Calculated properties

r2SCAN+rVV10 predicts that Sc in place of Al paired with O in place of N at the 180° domain wall on (10-10) in wurtzite AlN (the zigzag inversion boundary IDB*, charge +1, defect at (0.333, 0.667, 0) and (0.333, 0.667, -0.5) of the non-polar parent's cell, one defect per 93 Å² of wall) has a minimum O bond length in the lower-energy domain of 1.92 Å and a Bader charge on O in the energetically favored domain of -1.72 e.

r2SCAN+rVV10 gives wurtzite GaN with Sc on an Ga site and O on an N site, paired, at the 180° domain wall on (10-10) (zigzag polarity-inversion boundary IDB*, defect charge +1, crystal coordinates (0.333, 0.667, 0) and (0.333, 0.667, -0.5) on the nonpolar parent's axes, one defect per 99 Å² of interface) a minimum O bond length in the lower-energy domain of 2.01 Å and a Bader charge on O in the energetically favored domain of -1.37 e.